Calculated properties

Q: What does DFT-r2SCAN give for an O atom (bonded to 1 In, 1 Ga and 2 Zn; 2.43 Å from the defect) at interstitial H (charge -1; as H on metal; nearest metals Zn at 1.7 Å, In at 1.9 Å, Zn at 2.6 Å, Zn at 3.4 Å and Ga at 3.4 Å) in InGaZnO₄ in the amorphous phase (remark: not checked against measurements; a learned potential made the glass; usually not the lowest form at this charge; without the cell's charged background, about 0.2 eV higher per unit of positive charge; with the core hole its sign may differ)?
A: The O 1s binding energy shift without final-state effects, relative to the O average in the defect-free film is -0.13 eV and the defect-induced initial-state shift in the O 1s binding energy of the same atom is -0.08 eV.